First-principles data

Within r²SCAN+rVV10, melt-quenched amorphous Nb18.1Ta8.5W1.7O71.7 (remark: a learned potential made the glass) is found to have a Young's modulus of 66.8 GPa, a mean bond length ⟨d⟩ of 1.952 Å and a formation energy per atom of -2.84 eV per atom.
Within r2SCAN, melt-quenched amorphous Ta16.5Ti11Si3.1O69.4 (remark: a learned potential made the glass) is found to have a static dielectric constant of 20.2.
amorphous Ge36S44Se20 was studied in r²SCAN with HSE06's shift (remark: a learned potential made the glass; this method failed a lab check: Tauc gap, between like materials), where its calculated band gap energy by the Tauc method equals 2.07 eV.
melt-quenched amorphous Zr21.9Hf12.3O60.5N5.3 was studied in r²SCAN with HSE06's shift (remark: a learned potential made the glass), where its calculated band gap energy by the Tauc method equals 4.19 eV and its optical constant n at 633 nm equals 2.219.
amorphous As34Ge11.5Se54.5 was studied in r²SCAN+D3 (remark: a learned potential made the glass), where its formation energy per atom equals -0.0707 eV per atom.
melt-quenched amorphous germanium-antimony-selenium-sulfur (30 at.% Ge, 21 at.% Sb, 26 at.% Se and 23 at.% S) was studied in r²SCAN with HSE06's shift (remark: a learned potential made the glass), where its optical constant n at 1550 nm equals 3.468.
melt-quenched amorphous gallium-germanium-tellurium (15 at.% Ga, 46 at.% Ge and 39 at.% Te) was studied in r2SCAN (remark: a learned potential made the glass), where its static dielectric constant equals 20.7.
melt-quenched amorphous Nb10.4Pb2.3Te19.7O67.6 was studied in r²SCAN+rVV10 (remark: a learned potential made the glass), where its gravimetric density equals 5.401 g/cm3, its Young's modulus equals 53.2 GPa, its average number of nearest neighbors per cation equals 4.73, its mean bond length ⟨d⟩ equals 2.017 Å and its formation energy per atom equals -1.75 eV per atom.
Within r2SCAN, melt-quenched amorphous Zn30.5In10.6W3.1O55.8 (remark: a learned potential made the glass) is found to have a static dielectric constant of 14.9.
melt-quenched amorphous Sn26.9Ga4.9Zn3.5O64.7 was studied in r²SCAN+rVV10 (remark: a learned potential made the glass), where its gravimetric density equals 6.355 g/cm3, its Young's modulus equals 126 GPa, its average number of nearest neighbors per cation equals 5.57, its mean bond length ⟨d⟩ equals 2.040 Å and its formation energy per atom equals -1.76 eV per atom.
melt-quenched amorphous Si31Mg10.3O31.7N27 was studied in r²SCAN with HSE06's shift (remark: a learned potential made the glass), where its calculated band gap energy by the Tauc method equals 5.10 eV and its optical constant n at 633 nm equals 1.781.
Within r2SCAN, amorphous tantalum-tungsten-boron (68 at.% Ta, 6 at.% W and 26 at.% B) (remark: a learned potential made the glass) is found to have a gravimetric density of 15.05 g/cm3, a mean coordination number of 11.8, a mean bond length ⟨d⟩ of 2.775 Å and a formation energy per atom of -0.126 eV per atom.
melt-quenched amorphous Pb19.7Ga17.1Te6O57.3 was studied in r²SCAN with HSE06's shift (remark: a learned potential made the glass), where its optical constant n at 633 nm equals 2.173.
Within r²SCAN with HSE06's shift, melt-quenched amorphous BCN:H (10 at.% B, 56 at.% C, 8 at.% N and 26 at.% H, 2.918 g/cm3) (remark: a learned potential made the glass; this method failed a lab check: refractive index) is found to have an optical constant n at 633 nm of 2.422.
melt-quenched amorphous Si30.3Ca4.5O65.2 was studied in r²SCAN with HSE06's shift (remark: a learned potential made the glass), where its calculated band gap energy by the Tauc method equals 7.07 eV and its optical constant n at 633 nm equals 1.503.
amorphous Ge15Sb10Se75 was studied in r²SCAN with HSE06's shift (remark: a learned potential made the glass; this method failed a lab check: Tauc gap, between like materials), where its calculated band gap energy by the Tauc method equals 1.48 eV.
Within r2SCAN, melt-quenched amorphous Hf18.8Zr13Pb2.4O65.9 (remark: a learned potential made the glass) is found to have a static dielectric constant of 20.8.
Within r2SCAN, amorphous Ni82N12Mo6 (remark: a learned potential made the glass) is found to have a gravimetric density of 8.600 g/cm3, a mean coordination number of 11.3, a mean bond length ⟨d⟩ of 2.459 Å and a formation energy per atom of 0.133 eV per atom.
melt-quenched amorphous In25.9Zn12.6Ge3.3O58.2 was studied in r²SCAN+rVV10 (remark: a learned potential made the glass), where its gravimetric density equals 6.385 g/cm3, its Young's modulus equals 108 GPa, its average number of nearest neighbors per cation equals 5.13, its mean bond length ⟨d⟩ equals 2.091 Å and its formation energy per atom equals -1.72 eV per atom.
Within r2SCAN, melt-quenched amorphous In23Hf11.2Sn3O62.8 (remark: a learned potential made the glass) is found to have a static dielectric constant of 15.8.
Within r2SCAN, melt-quenched amorphous germanium-selenium (12 at.% Ge and 88 at.% Se) (remark: a learned potential made the glass) is found to have a static dielectric constant of 7.64.
Within r2SCAN, melt-quenched amorphous Zr15.9Y6.9Si6.6Hf5.2O65.5 (remark: a learned potential made the glass) is found to have a static dielectric constant of 19.1.
Within r²SCAN with HSE06's shift, melt-quenched amorphous Hf28.2Al8.4O52N11.4 (remark: a learned potential made the glass) is found to have a calculated band gap energy by the Tauc method of 4.16 eV and an optical constant n at 633 nm of 2.150.
amorphous Al57Ti29Hf14 oxide was studied in r2SCAN (remark: a learned potential made the glass), where its static dielectric constant equals 15.6.